LaMg2O6Ta (R-3) (under uniaxial strain of +3% in the [11-20] direction) was studied in N12 (remark: doubtful), where its mh* (harmonic average over directions) equals 2.871 m₀.